- SrTiO3/SrZrO3 superlattice (perovskite structure, (001) orientation), alternating 1 and 1 cation planes, zero stress, space group Pc: r²SCAN+rVV10 (remark: not checked against measurements) normalised weight w_O at the valence band edge 0.97, fraction of Ti character at the bottom of the conduction band 0.87, fraction of O character at the bottom of the conduction band 0.10
- anatase polymorph of TiO2 doped substitutionally with 1 La (for Ti) and interstitially with 1 H per 16 formula units, most stable of the arrangements considered, mechanically free, symmetry Pm: r²SCAN+rVV10 (remark: not checked against measurements) normalised weight w_O at the valence band edge 0.96, fraction of Ti character at the bottom of the conduction band 0.96
- SrTiO3/BaTiO3 superlattice (perovskite structure, (111) orientation), period: 1 + 3 cation planes, stress: zero, space group: R3m: r²SCAN+rVV10 (remark: not checked against measurements) normalised weight w_O at the valence band edge 0.99, fraction of Ti character at the bottom of the conduction band 0.90, fraction of O character at the bottom of the conduction band 0.08
- TiO2 in the rutile structure with Y on 2 of the Ti sites and 1 O site left vacant in 8 formula units, lowest-energy config. found, (110) film strained to match IrO2, s.g. Cm: r²SCAN+rVV10 (remark: not checked against measurements; the rutile cell is partly reconstructed; for one orientation of the dopants) normalised weight w_O at the valence band edge 0.95, fraction of Ti character at the bottom of the conduction band 0.93, fraction of O character at the bottom of the conduction band 0.07
- 8-formula-unit BaTiO3 perovskite supercell with 1 Ge substituted for Ti, fully optimized at 0 GPa, R3m space group: r²SCAN+rVV10 (remark: not checked against measurements) normalised weight w_O at the valence band edge 0.99, fraction of Ti character at the bottom of the conduction band 0.90, fraction of O character at the bottom of the conduction band 0.09
- anatase polymorph of TiO2 doped substitutionally with 1 Mg (for Ti) and interstitially with 2 H per 16 formula units, lowest-energy config. found, stress σ = 0, s.g. P1: r²SCAN+rVV10 (remark: not checked against measurements) normalised weight w_O at the valence band edge 0.97, fraction of Ti character at the bottom of the conduction band 0.98
- rutile-type TiO2 with 1 Nd on the Ti sublattice and 1 F on the O sublattice per 8-formula-unit cell, lowest-energy config. found, stress σ = 0, s.g. P1: r²SCAN+rVV10 (remark: not checked against measurements; the rutile cell is partly reconstructed; 4f levels left out) normalised weight w_O at the valence band edge 0.96, fraction of Ti character at the bottom of the conduction band 0.94, fraction of O character at the bottom of the conduction band 0.05
- rutile TiO2–SiO2 with (110) superlattice ordering, 1 and 1 cation planes in turn, stress-free, space group Pmm2: r²SCAN+rVV10 (remark: not checked against measurements) normalised weight w_O at the valence band edge 0.99, fraction of Ti character at the bottom of the conduction band 0.79, fraction of O character at the bottom of the conduction band 0.16, fraction of Si character at the bottom of the conduction band 0.05
- perovskite-structured SrHfO3 with 1 vacancy on the Hf sublattice and 2 on the O sublattice per 8 f.u., lowest-energy config. found, stress σ = 0, s.g. P1: r²SCAN+rVV10 (remark: not checked against measurements) normalised weight w_O at the valence band edge 0.93, normalised weight w_Hf at the valence band edge 0.05, fraction of Hf character at the bottom of the conduction band 0.41, fraction of Sr character at the bottom of the conduction band 0.33, fraction of O character at the bottom of the conduction band 0.26
- anatase TiO2 with 2 Al for Ti and 2 Sb for Ti in 8 formula units, lowest arrangement found, stress-free, space group C2/m: r²SCAN+rVV10 (remark: not checked against measurements) normalised weight w_O at the valence band edge 0.97, fraction of Ti character at the bottom of the conduction band 0.98
- a (110) superlattice of rutile TiO2 and ZrO2, 2 and 2 cation planes in turn, stress-free, space group P-1: r²SCAN+rVV10 (remark: not checked against measurements) normalised weight w_O at the valence band edge 1, fraction of Ti character at the bottom of the conduction band 0.91, fraction of O character at the bottom of the conduction band 0.07
- TiO2 in the rutile structure with Ga on 2 of the Ti sites and 1 O site left vacant in 8 formula units, most stable candidate in the search, +2% biaxially strained (110) layer with P1 symmetry: r²SCAN+rVV10 (remark: not checked against measurements; for one orientation of the dopants) normalised weight w_O at the valence band edge 0.99, fraction of Ti character at the bottom of the conduction band 0.90, fraction of O character at the bottom of the conduction band 0.06